Simulation summary

crystal & space group & theory & signed inversion gap at the r2SCAN level (positive if normal, negative if inverted) [eV] \\
\hline
Al8SbAs7 & #216 & r²SCAN with spin-orbit coupling & 1.24 \\
skippenite (Bi2TeSe2) & - & r²SCAN with spin-orbit coupling & 0.15 \\
MnP-type rhodium monoarsenide & - & r²SCAN with spin-orbit coupling & -0.57 \\
Al4Sb3As & #215 & r²SCAN with spin-orbit coupling & 1.13 \\
Bi2GeTe4 & #166 & r²SCAN with spin-orbit coupling & -0.03 \\
PtAs & #14 & r²SCAN with spin-orbit coupling & 0.32 \\
rock-salt tin telluride & #225 & r²SCAN with spin-orbit coupling & -0.17 \\
As3Te2S & P-3m1 & r²SCAN with spin-orbit coupling & -0.25 \\
CdTa2N3 & #193 & r²SCAN with spin-orbit coupling & -0.48 \\
YNiGa & #62 & r²SCAN with spin-orbit coupling & -1.16 \\
Hf2V3Co & #166 & r²SCAN with spin-orbit coupling & -0.13 \\
In2GeTe & #122 & r²SCAN with spin-orbit coupling & 0.09 \\
Sb2Te2S & #166 & r²SCAN with spin-orbit coupling & 0.07 \\
AcAs & #225 & r²SCAN with spin-orbit coupling & 0.26 \\
AlGeTe3 & #148 & r²SCAN with spin-orbit coupling & 1.33 \\
zinc-blende SnGe & - & r²SCAN with spin-orbit coupling & -0.53 \\